First-principles data

## Ir(Me-amd)(CO)2 adsorbed on Ir(111) precovered with 6.2 CH3 per nm², 1.61 nm² cell, Me-amd: N,N'-dimethylacetamidinate
rev-vdW-DF2 results
shortest bond from adsorbate Ir to surface Ir: 2.60 Å
shortest C-Ir distance (adsorbate C, surface Ir): 1.95 Å
longest Ir-N bond length in the adsorbate: 2.18 Å
longest C-N bond length in the adsorbate: 1.45 Å
intramolecular C–C bond length of the adsorbed species: 1.49 Å
longest Ir-C bond length in the adsorbate: 2.08 Å